[DD-PBE0 on HSE06 geometries] wurtzite GaN (P6₃mc, #186), Fe_Ga–Ge_Ga center, charge +1, spin 5/2, about Cs symmetry, nucleus: Ga with 4 N at 1.94 to 1.95 Å, 3.18 Å from the atom with the most spin, mean of 2 alike (remark: the isotropic part lacks core polarization): Fermi contact term for ⁶⁹Ga = 6.03 MHz, axial hyperfine coupling constant b of ⁶⁹Ga (with A∥ = a + 2b) = 1.05 MHz